compound; system; functional; remark; ¹⁷O quadrupolar coupling constant C_Q [MHz]
InGaZnO₄ quenched into the amorphous state at 3 K ps⁻¹; O atom (bonded to 1 In, 1 Ga and 1 Zn at 1.83 to 2.07 Å), non-defective cell, melt-quench realization 8; LAK on r2SCAN geometries; "such values missed their lab check; a learned potential made the glass; the sign means little, as η is near 1"; 2.81